Task: estimate the DFT (r2SCAN) result for Sn₄C₃Ge (P3m1, No. 156).
Answer: density of states within about 0.2 eV of the Fermi level 0.215 states/eV per atom

Q: What does DFT (r2SCAN) give for the (110) surface plane of B2 AlNi (10.2 Å slab)?
A: The density of states within about 0.2 eV of the Fermi level is 0.487 states/eV per atom.

Q: What does optB86b-vdW give for the (010) surface of Nb2GeS (Imm2) (5.2 Å film)?
A: The density of states within about 0.2 eV of the Fermi level is 0.787 states/eV per atom.

Q: What does DFT-PBEsol give for the (010) surface plane of Nb₂AsP (Imm2, No. 44) (8.5 Å slab)?
A: The density of states within about 0.2 eV of the Fermi level is 0.715 states/eV per atom.

Q: What does WC give for a (111) film of NiTi2 (about 10 Å thick, with Ta for the outermost Ti)?
A: The density of states within about 0.2 eV of the Fermi level is 1.898 states/eV per atom, the spin polarisation near the Fermi level is 5.42 % and the largest spin moment on one atom is 0.141 μB.

Q: What does DFT-PBEsol give for the (111) surface of Rb2OsBr6 (Fm-3m) (17.9 Å film)?
A: The density of states within about 0.2 eV of the Fermi level is 0.578 states/eV per atom, the spin polarisation near the Fermi level is -99.07 % and the largest spin moment on one atom is 1.167 μB.

Q: What does WC give for beta-Sn (I4₁/amd, No. 141)?
A: The density of states within about 0.2 eV of the Fermi level is 0.453 states/eV per atom and the mean Fermi velocity is 13.14 10⁵ m/s.

Task: estimate the DFT (LDA) result for the (0001) surface plane of MnNb₂ (P-3m1, No. 164) (8.5 Å slab) (remark: doubtful).
Answer: density of states within about 0.2 eV of the Fermi level 0.862 states/eV per atom

Task: estimate the revPBE result for a film with its surfaces parallel to the (101) planes of TiH₂ (~8 Å thick).
Answer: density of states within about 0.2 eV of the Fermi level 0.510 states/eV per atom

Task: estimate the DFT-PBE result for the (100) surface of Hf3ZrN4 (Imm2) (4.7 Å film).
Answer: density of states within about 0.2 eV of the Fermi level 0.662 states/eV per atom

Task: estimate the DFT (r2SCAN) result for CuYAs₂ (P4/nmm, No. 129).
Answer: density of states within about 0.2 eV of the Fermi level 0.227 states/eV per atom

Q: What does DFT-PBE give for a film with its surfaces parallel to the (110) planes of AlCo (~10 Å thick)?
A: The density of states within about 0.2 eV of the Fermi level is 0.590 states/eV per atom.

Q: What does DFT (r2SCAN) give for the (010) surface plane of RuGeO₄ (Cmmm, No. 65) (12.7 Å slab)?
A: The density of states within about 0.2 eV of the Fermi level is 0.490 states/eV per atom.

Q: What does DFT-PBEsol give for a (001) film of PdAu (about 12 Å thick ({111} on the underlying cubic axes), with Pt for the outermost Pd)?
A: The density of states within about 0.2 eV of the Fermi level is 0.879 states/eV per atom.

Task: estimate the DFT-PBE result for the (100) surface plane of NiPdGe (Pmn2₁, No. 31) (5.8 Å slab).
Answer: density of states within about 0.2 eV of the Fermi level 0.624 states/eV per atom

Task: estimate the DFT-PBEsol result for the (11-20) surface of LaTiAl4 (P6/mmm) (6.7 Å film).
Answer: density of states within about 0.2 eV of the Fermi level 0.688 states/eV per atom